{"formula": "amorphous SiO₂ with 4.1 Si-CH₃ groups/nm²", "case": "C atom (in a molecule with no bond to the surface; bonded to 3 H and C; 3.5 Å above the adsorbate-free surface's top heavy atom; one of 2 alike) of intact adsorbed (3-aminopropyl)triethoxysilane, 0.69 nm⁻² coverage", "xc": "PBEsol ΔSCF on r2SCAN+rVV10 geometries", "remark": "its lab check passed, but had no case like this; one small patch, and a learned potential made the glass", "BE(C 1s) relative to E_vac of the surface prior to adsorption (single-line experimental calibration) [eV]": 290.10}